crystal  symmetry  system  functional  result
BiNbO4  P-4m2  -  r2SCAN  energy of formation -2.03 eV/atom
tetragonal sodium titanium tungsten oxide Na2TiWO6  P4/mmm  -  WC  energy of formation -2.58 eV/atom
rhombohedral Al2 As3 In3 Sb2  R3m  -  PBE+D3(BJ)  energy of formation -0.15 eV/atom
tetragonal strontium lead zirconium oxide SrPbZr2O6  I-42m  under uniaxial strain of +3% in the [100] direction, other dimensions fixed  PBEsol  mean electron mass 0.47 m_e
trigonal Pd1 Se1 Te1  P3m1  +2% equibiaxial strain in (11-20), other strain components zero  rev-vdW-DF2  density of states within about 0.2 eV of the Fermi level 0.490 states/eV per atom; energy relative to the unstrained cell 6.868 meV/atom; mean in-plane stress, positive in tension 2.294 GPa
alpha-BiFeO3  -  at a pressure of 8 GPa  SCAN  computed smallest direct gap 1.718 eV
monoclinic Al1 Au3 La1 Si1  P2/m  -3% [100] uniaxial strain  PBE  volume 19.9 Å³/atom
tetragonal ordered Cd0.5Zn0.5F2  I41/a  -  HSE06@PBE  computed band gap 5.62 eV